DFT results

Compound	Case	Theory	Remark	Result
fcc Cu(311) with a flat, clean surface	primitive surface cell	r2SCAN + Boltzmann transport	this method missed its lab check	1 - p (0 for a specular surface) 0.472; one surface's contribution to (ρ − ρ0)d in a thick film, averaged over all current directions 5.73 μΩ cm nm; thickness-normalized surface resistivity contribution, Δρ·t per surface, thick film, [011̄] current direction 4.77 μΩ cm nm; thickness-normalized surface resistivity contribution, Δρ·t per surface, thick film, [23̄3̄] current direction 6.69 μΩ cm nm; diffuse scattering fraction 1 - p before relaxation (0 for specular scattering) 0.495; (ρ − ρ_bulk)·d per surface of a thick film in the fully diffuse limit 12.14 μΩ cm nm
hcp Ru(0001) with an ordered adlayer of one H atom per primitive surface cell	primitive surface cell	r2SCAN + Boltzmann transport	this method missed its lab check; the layer's order was imposed; the layer has no moiré or disorder to scatter from	1 - p (0 for a specular surface) 0.018; resistivity increase due to surface scattering times film thickness, per surface, for thick films 0.13 μΩ cm nm